Within DFT-r2SCAN, Na2Hf2O5 (sodium hafnium oxide) (C2/m, No. 12) is found to have a mean distance from the Hf site to its 5 nearest neighbours of 2.039 Å.